First-principles data

crystal  symmetry  theory  result
intermetallic Y4InGa12  Im-3m  DFT-r2SCAN  average Bader charge of Y 1.60 e; average Bader charge of In -0.01 e; average Bader charge of Ga -0.53 e
AlPO4  P6_222  DFT-r2SCAN  average Bader charge of Al 2.61 e; average Bader charge of P 3.96 e; average Bader charge of O -1.64 e
Hf2TiInB (hafnium titanium indium boride)  P4/mmm  DFT-r2SCAN  average Bader charge of Hf 1.33 e; average Bader charge of Ti 1.23 e; average Bader charge of In -1.47 e; average Bader charge of B -2.44 e
intermetallic YPdSn3  I4mm  DFT-r2SCAN  average Bader charge of Y 1.66 e; average Bader charge of Pd -0.98 e; average Bader charge of Sn -0.23 e